First-principles data

With r²SCAN, we obtain for CuFe₂Rh₉ (P4/mmm, #123) a plasma frequency of 4.43 eV, a root-mean-square Fermi velocity of 3.38 ×10⁵ m/s, a ρ_0 × λ of 9.27 ×10⁻¹⁶ Ω m², a minimum unscreened plasma frequency of 3.64 eV, a maximum plasma energy ħω_p of 4.78 eV and a resistivity × MFP along the best axis of 8.07 ×10⁻¹⁶ Ω m². Calculations on NiPd (Pmma, #51) with r²SCAN yield a net magnetization of 0.6 μB/atom.